Computed values

formula; case; method; remark; result
clean tungsten (110) surface; "reaction Ru(tmm)(CO)3 → C7H5O3Ru* + H* (by C-H scission; Ru(tmm)(CO)3 = tricarbonyl(trimethylenemethane)ruthenium) at a full inhibitor layer of trimethoxy(propyl)silane (bound by Si(nPr)(OMe)3 → SiC5H13O2* + CH2O* + ½ H2; 2.0 per nm²), less one molecule per cell,, 1.48 nm² cell"; optB88-vdW//r²SCAN+rVV10; "not checked against measurements; the reference layer relaxed to a lower form"; "transition-state level, with the zero of energy at the separated reactants -3.60 eV; energy barrier with respect to the adsorbed state 0.26 eV; ΔE‡ shift of the TS level by the inhibitor (inhibited − uninhibited, best site on each) 0.98 eV; reaction energy to the adsorbed products, relative to the separated reactants -4.42 eV"
amorphous SiO2 with 4.1 OH/nm²; "reaction O-H* + Hf(MeCp)2Me(OMe) → O-Hf(MeCp)2Me* + MeOH (Hf(MeCp)2Me(OMe) = methoxo(methyl)bis(methylcyclopentadienyl)hafnium) at a full inhibitor layer of bis(dimethylamino)dimethylsilane (bound by SiMe2(NMe2)2 + H* → SiC4H12N* + C2H7N; 2.1 per nm²), 1.45 nm² cell"; HSE06-D3(BJ)//r²SCAN+rVV10; "not checked against measurements; one patch of a glass that a learned potential made; the slab has a lower form"; "transition-state level, with the zero of energy at the separated reactants 0.65 eV; energy barrier with respect to the adsorbed state 1.66 eV; ΔE‡ shift of the TS level by the inhibitor (inhibited − uninhibited, best site on each) 1.59 eV; reaction energy to the adsorbed products, relative to the separated reactants 0.65 eV; reaction energy from the separated reactants to the separated products 0.77 eV"
a-SiCN:H with 21 at.% H (modeled as Si46N32C26H28); reaction Si-N + HF → Si-F + H-N of one molecule with one Si-N bond, at one 1.77 Å bond picked for a low transition state, with the attacked Si bonded to 1 H and 3 N, and the leaving N to 3 Si at angles of 113° and 116° to the bond; PBE0-D3(BJ) on r²SCAN+rVV10 geometries; "barely checked against measurements; the glass is a bond-switching model; this glass's gap and easiest reactions may be those of defects; probably about 0.2 eV too low, to judge by coupled cluster on molecules"; "transition-state energy relative to the gas-phase molecule and pristine glass -0.16 eV; Ea (from the molecule's lowest state next to the bond) 0.27 eV"
pristine TiN(100); "reaction WCl5 → WCl4* + Cl* at a full inhibitor layer of acetylacetone (enol) (bound by Hacac → C5H7O2* + ½ H2; 3.4 per nm²), less one molecule per cell,, 1.78 nm² cell"; r²SCAN+rVV10; "not checked against measurements; from a constrained structure, not a true saddle"; "transition-state level, with the zero of energy at the separated reactants -2.78 eV; energy barrier with respect to the adsorbed state 0.00 eV; ΔE‡ shift of the TS level by the inhibitor (inhibited − uninhibited, best site on each) 2.11 eV"
amorphous Al2O3 with 7.2 OH per nm²; "reaction Mo(CO)6 → Mo(CO)5* + CO at a full inhibitor layer of acetic acid (bound by AcOH + OH* → C2H3O2* + H2O; 5.4 per nm²), 1.11 nm² cell"; optB88-vdW//r²SCAN+rVV10; "not checked against measurements; a surface atom is drawn up, over an unknown barrier; an unconfirmed saddle; one patch of a glass that a learned potential made; the reference layer relaxed to a lower form; the slab has a lower form"; "transition-state level, with the zero of energy at the separated reactants 1.94 eV; energy barrier with respect to the adsorbed state 2.63 eV"
a-Ta2O5; reaction Ta-O + NH3 → Ta-NH2 + H-O of one molecule with one Ta-O bond, at one 2.07 Å bond picked as typical, with the attacked Ta bonded to 6 O, and the leaving O to 3 Ta at angles of 106° and 106° to the bond; r²SCAN+rVV10; "barely checked against measurements; a learned potential made the glass; other bonds change too; probably about 0.2 eV too low, to judge by coupled cluster on molecules; the search is unsure in glasses with a metal; the attacked bond doesn't fully break; a higher saddle may lie on the way"; transition-state energy relative to the gas-phase molecule and pristine glass 1.71 eV
bare Mo(110); "reaction MoCp2H2 → MoH(C5H5)2* + H* (MoCp2H2 = bis(cyclopentadienyl)dihydridomolybdenum) at a full inhibitor layer of aniline (bound by aniline → C6H6N* + ½ H2; 2.6 per nm²), less one molecule per cell,, 1.54 nm² cell"; rev-vdW-DF2//r²SCAN+rVV10; not checked against measurements; "transition-state level, with the zero of energy at the separated reactants -1.62 eV; energy barrier with respect to the adsorbed state 0.31 eV; ΔE‡ shift of the TS level by the inhibitor (inhibited − uninhibited, best site on each) 1.29 eV; reaction energy to the adsorbed products, relative to the separated reactants -2.19 eV"
hydrogenated amorphous SiC with 42 atomic percent hydrogen (simulated as Si40C44H60); reaction Si-H + NH3 → Si-NH2 + H2 of one molecule with one Si-H bond, at one 1.48 Å bond picked as typical, with the attacked Si bonded to 1 H, 1 C and 2 Si, and the leaving H to 1 Si; r²SCAN on r²SCAN+rVV10 geometries; "barely checked against measurements; the glass is a bond-switching model; probably about 0.2 eV too low, to judge by coupled cluster on molecules; a higher saddle may lie on the way"; "transition-state energy relative to the gas-phase molecule and pristine glass 2.51 eV; Ea (from the molecule's lowest state next to the bond) 2.44 eV"
a-Si3N4 with 4.3 NH2/nm² and 4.3 NH/nm²; "reaction N-H* + Ru(EtCp)2 → N-Ru(EtCp)* + EtCpH (Ru(EtCp)2 = bis(ethylcyclopentadienyl)ruthenium) at a full inhibitor layer of 2,2,6,6-tetramethyl-3,5-heptanedione (enol) (bound by Hthd + NH2* → C11H19O2* + NH3; 1.7 per nm²), less one molecule per cell,, 1.16 nm² cell"; r²SCAN+rVV10; "not checked against measurements; its edge-sharing tetrahedra may be unusually reactive; one patch of a glass that a learned potential made; the reference layer relaxed to a lower form; the slab has a lower form"; "transition-state level, with the zero of energy at the separated reactants 1.54 eV; ΔE‡ shift of the TS level by the inhibitor (inhibited − uninhibited, best site on each) -0.07 eV; reaction energy to the adsorbed products, relative to the separated reactants 0.86 eV; reaction energy from the separated reactants to the separated products 2.59 eV"
clean platinum (111) surface; "reaction Ru(tmm)(CO)3 → Ru(tmm)(CO)2* + CO* (Ru(tmm)(CO)3 = tricarbonyl(trimethylenemethane)ruthenium) at a full inhibitor layer of (dimethylamino)trimethylsilane (bound by SiMe3(NMe2) → SiC5H14N* + ½ H2; 1.8 per nm²), 1.67 nm² cell"; rev-vdW-DF2//r²SCAN+rVV10; "not checked against measurements; the inhibitors move aside, over an unknown barrier; the top may be a constrained point on the way into the layer"; "transition-state level, with the zero of energy at the separated reactants 0.61 eV; ΔE‡ shift of the TS level by the inhibitor (inhibited − uninhibited, best site on each) 3.61 eV"
amorphous Si28B24N54C8H10 cell representing SiBCN with 8 at.% H; reaction B-N + H2 → B-H + H-N of one molecule with one B-N bond, at one 1.55 Å bond picked for a low transition state, with the attacked B bonded to 3 N, and the leaving N to 2 B and 1 Si at angles of 105° and 118° to the bond; PBE0-D3(BJ) on r²SCAN+rVV10 geometries; "barely checked against measurements; the glass is a bond-switching model; this glass's gap and easiest reactions may be those of defects; probably about 0.2 eV too low, to judge by coupled cluster on molecules"; "transition-state energy relative to the gas-phase molecule and pristine glass 0.63 eV; Ea (from the molecule's lowest state next to the bond) 0.82 eV"
amorphous HfO2 with 6.7 OH/nm²; "reaction Hf(NMe2)4 → HfC8H24N4(H)* (in which the surface's O-H bond parts, with what it took from the surface in brackets; Hf(NMe2)4 = tetrakis(dimethylamido)hafnium) at a full inhibitor layer of aniline (bound by aniline + OH* → C6H6N* + H2O; 4.2 per nm²), 1.19 nm² cell"; rev-vdW-DF2//r²SCAN+rVV10; "not checked against measurements; one patch of a glass that a learned potential made"; "transition-state level, with the zero of energy at the separated reactants 0.94 eV; energy barrier with respect to the adsorbed state 1.57 eV; ΔE‡ shift of the TS level by the inhibitor (inhibited − uninhibited, best site on each) 2.81 eV"
Si32C16O48H32 supercell representing OSG (SiCOH) with one CH2 bridge per three oxygen bridges; reaction Si-C + HCl → Si-Cl + H-C of one molecule with one Si-C bond, at one 1.85 Å bond picked as typical, with the attacked Si bonded to 2 O and 2 C, and the leaving C to 2 H and 2 Si at angles of 110°, 110° and 111° to the bond; rev-vdW-DF2 on r²SCAN+rVV10 geometries; "barely checked against measurements; the glass is a bond-switching model; probably about 0.2 eV too low, to judge by coupled cluster on molecules"; "transition-state energy relative to the gas-phase molecule and pristine glass 1.60 eV; Ea (from the molecule's lowest state next to the bond) 2.10 eV"
clean ruthenium (0001) surface; "reaction [C4H9S]* + AlMe3 → Me* + [C4H9S]AlMe2 (AlMe3 = trimethylaluminium) at a full inhibitor layer of butanethiol (bound by BuSH → C4H9S* + ½ H2; 5.7 per nm²), 1.57 nm² cell"; rev-vdW-DF2//r²SCAN+rVV10; "not checked against measurements; from a constrained structure, not a true saddle; the top may be a constrained point on the way into the layer"; transition-state level, with the zero of energy at the separated reactants 1.75 eV
amorphous InGaZnO4 with 6.9 OH/nm²; "reaction [C6H6N]* + HfCl4 → Cl* + [C6H6N]HfCl3 at a full inhibitor layer of aniline (bound by aniline + OH* → C6H6N* + H2O; 4.3 per nm²), less one molecule per cell,, 1.16 nm² cell"; HSE06-D3(BJ)//r²SCAN+rVV10; "not checked against measurements; from a constrained structure, not a true saddle; one patch of a glass that a learned potential made; the slab has a lower form"; "transition-state level, with the zero of energy at the separated reactants -0.49 eV; energy barrier with respect to the adsorbed state 0.89 eV"
amorphous hydrogenated silicon-rich nitride (SiN:H) with 13 atomic percent hydrogen (simulation cell Si52N56H16); reaction Si-H + HF → Si-F + H2 of one molecule with one Si-H bond, at one 1.48 Å bond picked as typical, with the attacked Si bonded to 1 H and 3 N, and the leaving H to 1 Si; r²SCAN on r²SCAN+rVV10 geometries; "barely checked against measurements; the glass is a bond-switching model; probably about 0.2 eV too low, to judge by coupled cluster on molecules"; "transition-state energy relative to the gas-phase molecule and pristine glass 1.34 eV; Ea (from the molecule's lowest state next to the bond) 1.66 eV"